First-principles data

r²SCAN with HSE06 band edges run on hexagonal lanthana, Cd-for-La substitution (CdLa), in the growth that favours it most, with chemical potentials relative to the elements of -1.42 eV for Cd and -7.53 eV for La (remark: not checked against measurements) finished: formation energy with Fermi level at valence band top (charge +1) = 0.51 eV, formation energy with Fermi level at valence band top (charge -1) = 2.79 eV, formation energy with Fermi level at valence band top (charge -2) = 7.14 eV, formation energy with Fermi level at valence band top (charge -3) = 11.36 eV, formation energy with Fermi level in mid gap = 0.14 eV